Calculated properties

1. TlNb(AsO₄)₂ (space group P3̄m1): r2SCAN shifted to the HSE06 gap refractive index at long wavelengths 1.88, electronic permittivity 3.53, refractive index at 589 nm 1.93, birefringence at long wavelengths 0.038, birefringence at 589 nm 0.037, Abbe number 24